DFT results

At the r2SCAN level, Ca2Cd2As3 in C2/m shows an effective mass of electrons at an angle of 11° to the crystallographic a axis of 0.37 m_0 and an effective mass of electrons in the plane perpendicular to that direction of 0.19 m_0. At the r2SCAN+U+rVV10 level, Bi3Mn4O12(NO3) in P312 shows an electron effective mass in the ab plane of 4.6 m_0.